Within r2SCAN, the (101̄0) hexagonal CaZnGe surface (P6₃/mmc, #194) (top layer half a layer of Ca, then ZnGe) is found to have a work function φ of 2.03 eV. Within r2SCAN, the (010) monoclinic TiO surface (top layer TiO, then TiO) is found to have a work function φ of 2.67 eV. In the lab, TiO (phase not stated) shows a work function of 4.7 eV (photoemission spectroscopy). the (110) tetragonal Y₂Pt₂In surface (P4/mbm, #127) (top layer Y, then Pt) was studied in r2SCAN, where its work function φ equals 3.18 eV. the (100) tetragonal Nb₃As surface (P4₂/n, #86) (top layer Nb, then Nb and NbAs) was studied in r2SCAN, where its work function φ equals 3.63 eV. the (111̄) monoclinic Zr₈O₃N surface (C2/m, #12) (top layer 2 Zr, then 2 O) was studied in r2SCAN, where its work function φ equals 3.39 eV. Within r2SCAN, the (010) monoclinic Sc₅Zr₄N₁₀ surface (C2/m, #12) (top layer Sc₅Zr₄N₁₀, then Sc₅Zr₄N₁₀) is found to have a work function φ of 2.84 eV. the (001) monoclinic Zr₄Co₂In₅ surface (P2/m, #10) (top layer half a layer of In, then In and Zr) was studied in r2SCAN, where its work function φ equals 4.19 eV. Within r2SCAN, the (011) orthorhombic LuCu₂ surface (Imma, #74) (top layer Cu, then LuCu) is found to have a work function φ of 3.85 eV. the (101̄2) hexagonal CaAuSb surface (P6₃mc, #186) (top layer Au, then Sb and 2 Ca) was studied in r2SCAN, where its work function φ equals 3.73 eV. the (001) orthorhombic Ta₃MnRu₄ surface (Pmmm, #47) (top layer MnRu, then Ta) was studied in r2SCAN, where its work function φ equals 4.31 eV. Within r2SCAN, the (101) tetragonal MgIn₂Sn surface (P4mm, #99) (top layer In, then Mg) is found to have a work function φ of 3.94 eV. Within r2SCAN, the (110) surface of HoAl3 (Pm-3m) (ending in 2 Al over HoAl) is found to have a work function φ of 4.07 eV. The (110) surface of Sc5Ir4Si10 (P4/mbm) (ending in 2 Si over ScSi4) was studied in r2SCAN, where its work function φ equals 4.49 eV. the (110) cubic Li₂₃Sr₆ surface (Fm3̄m, #225) (top layer half a layer of Li, then Li₁₁Sr₂) was studied in r2SCAN, where its work function φ equals 2.92 eV. Within r2SCAN, the (100) tetragonal MgMo₂Si₂ surface (P4/mbm, #127) (top layer Mg, then Si) is found to have a work function φ of 3.35 eV. Within r2SCAN, the (100) monoclinic Cu₂HgIn₂S₅ surface (Cm, #8) (top layer CuS, then InS) is found to have a work function φ of 5.69 eV. Within r2SCAN, a (101̄0) slab of hexagonal Sr₅V₃O₁₂(O₂) (P6₃/m, #176) (top layer SrO₂ (out of Sr₂O₂), then O) is found to have a work function φ of 4.26 eV. the (100) tetragonal TaNb₂Mn₃ surface (P4/mmm, #123) (top layer 3 Mn, then TaNb₂) was studied in r2SCAN, where its work function φ equals 3.84 eV. the (0001) hexagonal Zr₃Cu₄Ge₂ surface (P6̄2m, #189) (top layer Cu₃Ge₂, then Zr₃Cu) was studied in r2SCAN, where its work function φ equals 4.93 eV. the (101̄1) C14 MoBe₂ surface (P6₃/mmc, #194) (top layer MoBe, then Be) was studied in r2SCAN, where its work function φ equals 4.43 eV. the (001) monoclinic Cu₂AlSe₂S surface (Cc, #9) (top layer Se₂S, then CuAl) was studied in r2SCAN, where its work function φ equals 6.29 eV. The (210) surface of Ti3TaN4 (Pm-3m) (ending in half a plane of Ti2N2 over TiTaN2) was studied in r2SCAN, where its work function φ equals 3.03 eV. the (100) tetragonal YbSe₂ surface (P4/nmm, #129) (top layer YbSe₂, then YbSe₂) was studied in r2SCAN, where its work function φ equals 5.07 eV. Within r2SCAN, the (001) tetragonal YPt₂Si₂ surface (P4/nmm, #129) (top layer Y, then Si) is found to have a work function φ of 2.56 eV. The (0001) surface of TiW2AlC2 (P63/mmc) (ending in Al over W) was studied in r2SCAN, where its work function φ equals 4.48 eV. the (110) orthorhombic LaNi₄Si surface (Cmmm, #65) (top layer LaNi, then Ni) was studied in r2SCAN, where its work function φ equals 3.05 eV. the (101) tetragonal ZrRh₄Zn₂Ga surface (P4/mmm, #123) (top layer Rh, then 2 Zn) was studied in r2SCAN, where its work function φ equals 4.70 eV. the (100) tetragonal Ba₂PdGa₁₀ surface (I4/mmm, #139) (top layer Ba₂PdGa₁₀, then Ba₂PdGa₁₀) was studied in r2SCAN, where its work function φ equals 3.70 eV. The (011) surface of FeGaAl (Pmmm) (ending in GaAl over Fe) was studied in r2SCAN, where its work function φ equals 3.98 eV. Within r2SCAN, the (110) surface of ZrNi4In (F-43m) (ending in half a plane of Ni over ZrNi2In) is found to have a work function φ of 4.27 eV. the (001) monoclinic Ge₂AsTe₄ surface (C2/m, #12) (top layer Ge, then Te) was studied in r²SCAN+rVV10, where its work function φ equals 4.76 eV. Within r2SCAN, the (001) orthorhombic Ni₃Pt surface (Pmmm, #47) (top layer half a layer of Ni, then Pt) is found to have a work function φ of 4.76 eV.